DFT results

Formula & Symmetry & System & Method & Remark & Result & experimental value \\
\hline
TaW4Mo & P-3m1 & - & PBEsol+DMFT & - & theoretical energy gap 0.00 eV & - \\
Cd2Zn3S2Se3 & R3m & -1% isotropic strain within the (11-20) plane & PBEsol & - & softest optical mode frequency at q = 0 (negative if unstable) 28.40 cm-1 & - \\
Rb2CdSnBr6 & R3 & - & r2SCAN & - & formation energy -1.48 eV/atom & - \\
Sc8In & I4/mmm & - & r2SCAN & - & volume per atom 24.3 Å3/atom & - \\
rhombohedral GdOF & - & - & HSE06 & - & magnetic moment 2.33 μ_B/atom & - \\
Ti3MoC3N & R3m & - & rMS-RPBEl & doubtful: it includes the strain energy of another functional's geometry & formation energy -0.87 eV/atom & - \\
Sr2GeSiN4 & I-4 & - & optB88-vdW & - & reciprocal of the direction-averaged inverse hole effective mass 1.384 m0 & - \\
Pb2Cd2SeTe3 & Pm & - & MS0 & - & volume per atom 34.5 Å3/atom & - \\
Al3GaPSb3 & Amm2 & - & r2SCAN & - & volume per atom 27.0 Å3/atom & - \\
La8Se3O & Cm & - & PBEsol & - & theoretical energy gap 0.00 eV & - \\
Li2ScAlO4 & I-42m & - & evGW0@r2SCAN & - & theoretical lowest direct bandgap 7.891 eV & - \\
RbKSb2F8 & C2 & - & BEEF-vdW & - & formation energy -2.68 eV/atom & - \\
Ti3Ru2Ir & P4/mmm & - & optB88-vdW & doubtful: it includes the strain energy of another functional's geometry & formation energy -0.80 eV/atom & - \\
Nb2Al & P63/mmc & - & HSE06 & - & theoretical energy gap 0.00 eV & Nb2Al (phase not stated): band gap 0 eV (metallic, no gap) \\
MgPb3SnS5 & R3m & uniaxial strain ∥ [0001]: -2.4% & r2SCAN+SOC & - & volume per atom 24.1 Å3/atom & - \\
Ti4LiCu & Cmmm & - & HSE06 & - & formation energy 0.04 eV/atom & - \\
TaTiN2 & Pmn21 & - & r2SCAN & - & volume per atom 12.6 Å3/atom & - \\
LiBa2CuP2 & P-6m2 & - & PBEsol & doubtful: the gap is so narrow that the bands may be inverted & effective mass of electrons 0.47 m0 & - \\
SnGe5N8 & F-43m & +1.6% biaxial strain in (001), no Poisson relaxation & PET-MAD-S 1.6 (machine-learned potential) & - & strain energy Es 7.834 meV/atom; mean in-plane stress (negative in compression) 7.247 GPa & - \\
Pt3In2S2 & R-3m & - & PBEsol & without LO-TO splitting & highest optical phonon frequency at Γ 375 cm-1 & - \\
CuAlGaS3Br & Cm & - & r2SCAN+D3(BJ) & - & mean high-frequency relative permittivity 5.383; mean long-wavelength refractive index 2.320 & - \\
Y2NO & R-3m & - & r2SCAN & - & (ρλ)_ab 12.20 10⁻¹⁶ Ω m²; ρ × λ parallel to the c axis 14.25 10⁻¹⁶ Ω m² & - \\
HfTeF2 & R3m & - & PBEsol & - & reciprocal of the direction-averaged inverse hole effective mass 0.287 m0; Voigt–Reuss–Hill shear modulus 46.95 GPa; isotropic Young's modulus in the Voigt–Reuss–Hill (VRH) scheme 123.8 GPa; stiffness matrix element C11 221.8 GPa; stiffness matrix element C12 121.4 GPa & - \\
Pb2TiNbO6 & P4/mmm & +2% biaxial strain in the (001) plane, other dimensions held & HSE06 & - & average DOS within approximately ±0.2 eV of the Fermi level 0.219 states/eV per atom; strain energy Es 13.82 meV/atom; mean in-plane stress (negative in compression) 8.296 GPa & - \\